Ca1 Cu3 Pd1 Zn2 (Fmm2, No. 42), ε_biax = -1.6% in the (001) plane / DFT-r2SCAN (remark: doubtful) / DOS near E_F (about ±0.2 eV): 0.319 states/eV per atom
Re5 Ta4 Ti1 (P4/mmm, No. 123) / DFT (LDA) / DOS near E_F (about ±0.2 eV): 0.493 states/eV per atom